Calculated properties

Formula & Space group & Case & Theory & Remark & Result \\
\hline
loss of H⁺ and H2O from [ZnF(H2O)5]⁺ to give [ZnF(OH)(H2O)3] in water & - & - & ωB97M-V/SMD//B3LYP-D4 with 12 explicit outer waters & this method missed its lab check; the method's mean absolute error on like measurements is 1.6 log units & dissociation constant (pKa, 25 °C) 9.7; ΔG°_rxn(25 °C) 55.1 kJ/mol \\
aqueous-phase silicon–nitrogen bond hydrolysis assisted by H3PO4 in silicon nitride modeled as the Si(NHSiH3)(NH2)2-NH2 cluster & - & with 3 extra explicit water molecules and 1 M etchant, via an associative route & LC-ωPBE-D3(BJ)/SMD//B3LYP-D4 & this method missed its lab check; the change with temperature is unreliable; ωB97M-V's Si-N barriers are far below those from measured etch rates & log₁₀(k_TST/s⁻¹) per bond (80 °C, [etchant] = 1 M) 8.0; log₁₀(k_TST/s⁻¹) per bond (160 °C, [etchant] = 1 M) 8.8 \\
antipolar o-HfO2 (100) film (Pbca, freestanding, 6 cation layers thick) & - & indexing cell 10.0 Å × 5.2 Å × 5.0 Å, H2O uptake of 1 per 26 Å² per side & HSE06 on r2SCAN+rVV10 geometries & this method missed its lab check; sensitive to the arrangement of H; the k-mesh can miss a band edge & ionization energy (IE) from the bulk VBM to the mean vacuum level of the two faces 7.87 eV \\
4H-SiC & - & Fe_{Si} defect, 4H polytype, charge +1, spin 3/2, on the hexagonal site of Si, about C3v symmetry, nucleus: C with 4 Si at 1.88 to 1.90 Å, 4.77 Å from the atom with the most spin, mean of 3 alike & r2SCAN on HSE06 geometries & the ground state is unsure; in a test radical the isotropic part was over 25% off the all-electron value & isotropic ¹³C hyperfine coupling constant 2.35 MHz; ¹³C anisotropic hyperfine parameter b (A∥ = a + 2b) -0.21 MHz \\
reaction Rh(C2H4)2(acac)* + O* → Rh(CH3C(O)CHC(CH2)O)(C2H4)2* + OH* on Rh(111) & - & acac: acetylacetonate & optB88-vdW//rev-vdW-DF2 & this method puts whole depositions too far uphill & reaction energy with each species adsorbed separately 0.03 eV \\
clean TiN(100) & - & O atom (in C5H9O2; bonded to C, and to Ti of the surface; one of 2 alike) of reacted tBuCOOH (split into C5H9O2 (on Ti) and H (on Ti)), coverage = 0.86/nm2 & r2SCAN ΔSCF on r2SCAN+rVV10 geometries & its lab check passed, but had no case like this; other products may be lower & O 1s core-level binding energy relative to EF (calibrated against one experimental peak) 532.02 eV \\
zircon-type HfSiO4 & - & H_{i}–V_{Si} center, charge -3, atom: Hf with 8 O at 2.01 to 2.59 Å, 2.7 Å from the defect & PBEsol ΔSCF on r2SCAN geometries & such values missed their lab check, which had only other elements; the frozen core may make Hf's shifts 10 to 20% too large & EB(Hf 4f) − EB(Hf 4f, perfect crystal) -1.61 eV \\
bare Cu(111) surface & - & B atom (bonded to 3 H, and to 3 Cu of the surface) of intact adsorbed BH3, coverage = 1.14/nm2 & PBEsol ΔSCF on r2SCAN+rVV10 geometries & not checked against measurements & XPS chemical shift of B 1s vs. B bonded to 3 H in BH3(g) (adsorbate-free surface work function added) -5.16 eV \\
initially bare MgO(100), after replacing 2.8 O per nm² by 2 Cl each & - & A = 1.41 nm² per surface cell & r2SCAN+rVV10 & a rebuilt layer, which a real surface needn't reach; from a provisional projection & baseline mean ICOHP per surviving Mg–O back bond, prior to modification, surface Mg that goes on to bond 1 added Cl -1.38 eV; ICOHP_avg,after of retained Mg–O back bonds for surface Mg coordinated by 1 added Cl -1.38 eV \\
vapor-phase ligand metathesis of ScBr3 with AlH(CH3)2 giving ScHBr2 and Al(CH3)2Br & - & - & collision-limit rate theory on PBE0-D3(BJ)//ωB97X-D3(BJ) & not checked against measurements; no saddle was found, and the real rate may be far lower; the pair may be trapped as a complex & log10 of an upper limit on the rate constant (cm³ molecule⁻¹ s⁻¹) at 100 °C in the high-pressure limit -16.0; log10 of an upper limit on the rate constant (cm³ molecule⁻¹ s⁻¹) at 200 °C in the high-pressure limit -14.3; log10 of an upper limit on the rate constant (cm³ molecule⁻¹ s⁻¹) at 300 °C in the high-pressure limit -13.2; log10 of an upper limit on the rate constant (cm³ molecule⁻¹ s⁻¹) at 400 °C in the high-pressure limit -12.5 \\
dissociation of Co(cyclo[C(CHCH3)CHCHCHCH])* into Co* and cyclo[C(CHCH3)CHCHCHCH]* on the Si-terminated CoSi2(111) surface & - & - & rev-vdW-DF2 & this method missed its lab check; the program warned about an electronic state & Ea from the adsorbed reactant 1.37 eV \\
pristine W(110) & - & reaction HfCl4 → HfCl3* + Cl* at a full inhibitor layer of trimethoxy(phenyl)silane (bound by SiPh(OMe)3 → SiC9H13O3* + ½ H2; 1.3 per nm²), less one molecule per cell,, slab cell with a surface area of 1.48 nm² & r2SCAN+rVV10 & - & Bader charge of the reacting W atom at the transition state 0.08 e; Bader charge of the reacting Hf atom at the transition state 1.85 e; Bader charge of the reacting Cl atom at the transition state -0.67 e \\
Ni2Si & Pnma & suspended (010)-oriented film, 0.18 nm in thickness,, 1 ML thick & r2SCAN & magnetic here, unlike the bulk, perhaps spuriously & max. site magnetic moment 0.80 Bohr magnetons; minimum atomic magnetic moment m_min (negative when opposite to the largest moment) -0.06 Bohr magnetons; net total of the atom-resolved magnetic moments (6-atom cell) 1.44 Bohr magnetons \\
the Σ11 (332)[1-10] symmetric tilt grain boundary in rock-salt ZrN & - & - & r2SCAN & a lower structure may exist & shortest N–N interatomic distance 2.62 Å; min. N-Zr interatomic distance, d_min 2.13 Å; shortest Zr–Zr interatomic distance 2.96 Å \\
P21/c ZrO2 co-doped with 6.25% Gd and 3.12% Si on the cation sublattice, charge-compensated by vacancies on 1.56% of O sites & - & unstressed, disorder represented by a single Zr29Gd2SiO63 quasirandom cell & r2SCAN+rVV10 & - & effective coordination number of O 3.2; mean bond length around O 2.110 Å \\
amorphous InZnO_x (In/Zn = 1/3) & - & Zn atom (bonded to 4 O; 3.12 Å from the defect) at interstitial H (charge +1; as a hydroxyl; nearest metals Zn at 2.3 Å, Zn at 2.4 Å, Zn at 2.4 Å, Zn at 2.6 Å and Zn at 2.6 Å) & LAK on r2SCAN geometries & such values missed their lab check; a learned potential made the glass & ⁶⁷Zn NQCC (C_Q) -19.8 MHz \\